When a dilute Si solute in V8C7 (P4332) is calculated with r2SCAN (remark: it replaces V; with a chemical potential of -1.21 eV for the replaced atom), the heat of solution from its element is 2.41 eV. When a substitutional Tm impurity at the Mg site in Mg4TiN4 (P-1) (atomic position 2i: 0.25, 0.74, 0.5) is calculated with r2SCAN with HSE06 band edges (remark: further charges may be stable), the unpaired electrons outside 4f shells (charge +1) is 0.00 and the unpaired electrons outside 4f shells (charge 0) is 1. When the (001) surface of La6SiSe3S2 (C2/m) (ending in S over La, Se and La and, on the other side, ending in La over Se, La and Si) is calculated with r2SCAN+rVV10, the mean surface energy is 1.19 J/m² and the mean tensile surface stress averaged over directions is 0.3 N/m. When the F-vacancy pair (F(O)–V(Al)) in α-Al2O3 (R-3c) is calculated with HSE06 (remark: the host may rearrange around F_O–v_Al(+1)), the transition level above valence band (+1/0) is 1.08 eV and the transition level below conduction band (+1/0) is 7.02 eV.